First-principles data

| crystal | system | method | remark | thermochemical reaction threshold ΔE(0 K) [eV] |
|---|---|---|---|---|
| electron-impact fragmentation of CH$_2$SiH$_3$ gas into the cation SiH$_2$CH$_2$⁺ and the atomic anion H⁻ | parent molecule: silylmethyl radical | ωB97M-V//ωB97X-D3(BJ) | not checked against measurements | 10.22 |
| gas-phase dissociative ionization e⁻ + Rh(thd)(CO) → Rh(CO) + thd⁺ (rearranged) + 2 e⁻ | thd: 2,2,6,6-tetramethyl-3,5-heptanedionato | ωB97M-V//ωB97X-D3(BJ) | not checked against measurements | 9.46 |
| H-loss channel forming GeH$_2$(NiPr$_2$)⁻ in DEA to gaseous GeH$_3$(NiPr$_2$) | - | PBE0-D3(BJ)//ωB97X-D3(BJ) | not checked against measurements | 1.77 |
| dissociative ionization of gaseous GeF$_3$(NH$_2$) to GeF$_3$⁺ + NH$_2$ + 2e⁻ by electron impact | - | r2SCAN-D4//ωB97X-D3(BJ) | not checked against measurements | 13.80 |
| the gas-phase dissociative electron attachment e⁻ + HOF → OF⁻ + H | - | CCSD(T)//ωB97X-D3(BJ) | not checked against measurements | 1.97 |
| the gas-phase dissociative electron attachment e⁻ + SF2Br → SFBr⁻ + F | - | PBE0-D3(BJ)//ωB97X-D3(BJ) | not checked against measurements | 0.22 |
| gas-phase dissociative electron attachment e⁻ + Si2H5(NiPr2) → SiH3SiH2NCH(CH3)2⁻ + iPr | parent molecule: (diisopropylamino)disilane | ωB97M-V//ωB97X-D3(BJ) | not checked against measurements | 1.37 |
| Cl-loss channel forming WH$_2$Cl⁻ in DEA to gaseous WH$_2$Cl$_2$ | - | ωB97M-V//ωB97X-D3(BJ) | not checked against measurements | 2.94 |
| gas-phase dissociative ionization e⁻ + Ir(EtCp)(CO)2 → Ir(EtCp)(CO) + CO⁺ + 2 e⁻ | - | r2SCAN-D4//ωB97X-D3(BJ) | not checked against measurements; a ground state's spin is unsure | 16.93 |
| gas-phase dissociative electron attachment e⁻ + ScEtCl2 → ScEtCl + Cl⁻ | - | B2GP-PLYP-D3(BJ)//ωB97X-D3(BJ) | not checked against measurements | 1.95 |
| gas-phase dissociative ionization e⁻ + RuCpEt(CO)2 → RuCpEt(CO)⁺ + CO + 2 e⁻ | - | ωB97M-V//ωB97X-D3(BJ) | not checked against measurements | 8.42 |
| electron-impact fragmentation of SbF$_4$ gas into the cation SbF$_3$⁺ and the atomic anion F⁻ | - | B2GP-PLYP-D3(BJ)//ωB97X-D3(BJ) | not checked against measurements | 10.24 |
| Y(NH$_2$)$_2$⁺ + NH$_2$⁻ channel in the electron-impact ion-pair dissociation of gas-phase Y(NH$_2$)$_3$ | - | PBE0-D3(BJ)//ωB97X-D3(BJ) | not checked against measurements | 8.95 |
| gas-phase dissociative ionization e⁻ + Pd(allyl)H → PdH + allyl⁺ + 2 e⁻ | - | B2GP-PLYP-D3(BJ)//ωB97X-D3(BJ) | not checked against measurements | 10.34 |
| the gas-phase dissociative ionization e⁻ + CHFClI → CHClI + F⁺ + 2 e⁻ | - | PBE0-D3(BJ)//ωB97X-D3(BJ) | - | 21.83 |
| the gas-phase dissociative electron attachment e⁻ + GaMeBr2 → GaMeBr⁻ + Br | - | r2SCAN-D4//ωB97X-D3(BJ) | not checked against measurements | 1.93 |